Calculated properties

| compound | space group | case | method | remark | result |
|---|---|---|---|---|---|
| ZnP2O4H4 | Pmma | Va_Zn (q = 0) center, 44-atom supercell | r2SCAN+D3(BJ) | - | net spin magnetisation per cell 2 μ_B; max. atomic spin moment m_s 0.315 μ_B |
| BaO6Cl2 | Fdd2 | S substituting for Cl, 1 in 8 | PBEsol | - | net spin magnetisation per cell 1 μ_B; max. atomic spin moment m_s 0.145 μ_B |
| BaRuO4F | C2/m | Os_Ru center, 1/4 substitution | PBEsol+U | - | net spin magnetisation per cell 4 μ_B; max. atomic spin moment m_s 0.592 μ_B |
| potassium germyl (KGeH3) | Pm | Sb_Ge center, 1/6 substitution | r2SCAN+D3(BJ) | - | net spin magnetisation per cell 1 μ_B; max. atomic spin moment m_s 0.108 μ_B |
| Cd2HgZn3S6 | P3m1 | neutral Cd vacancy (site 1 of 2), 36-atom cell | r²SCAN | doubtful: the moment doesn't fit the electron count, so bands are partly filled on this k-mesh | net spin magnetisation per cell 1.462 μ_B; max. atomic spin moment m_s 0.208 μ_B |
| orthorhombic copper germanate | - | P_O center (3-fold site), 1/24 substitution | mBEEF | not the ground state; doubtful: the run may have ended in a false, metastable or unconverged electronic or spin state | net spin magnetisation per cell 7 μ_B |
| calcium orthostannate (Ca2SnO4) | Pbam | Mo_Ca center, 1/8 substitution | TM | doubtful: the moment doesn't fit the electron count, so bands are partly filled on this k-mesh | net spin magnetisation per cell 2.674 μ_B; max. atomic spin moment m_s 2.168 μ_B |
| Sc2ZnVO6 | P1 | Va_Sc (q = 0) center (site 1 of 2), 30-atom supercell | r²SCAN | - | net spin magnetisation per cell 0.000 μ_B; max. atomic spin moment m_s 0.000 μ_B |
| MnSb4Se7 | C2/m | Cu_i (q = 0) center, 36-atom supercell | PBEsol | not the ground state; doubtful: the moment doesn't fit the electron count, so bands are partly filled on this k-mesh | net spin magnetisation per cell 14.75 μ_B; max. atomic spin moment m_s 4.219 μ_B |
| lithium metasilicate (Li2SiO3) | Cmc21 | Al_Si center, 1/6 substitution | r²SCAN | - | net spin magnetisation per cell 1 μ_B; max. atomic spin moment m_s 0.362 μ_B |
| Ba4SeTe3 | Pmmm | P_Te center (site 2 of 2), 1/12 substitution | r2SCANh | - | net spin magnetisation per cell 1 μ_B; max. atomic spin moment m_s 0.314 μ_B |
| MgSnP2O8 | C2/m | Bi substituting for Sn, 1 in 4 | r2SCAN+rVV10 | - | net spin magnetisation per cell 1 μ_B; max. atomic spin moment m_s 0.150 μ_B |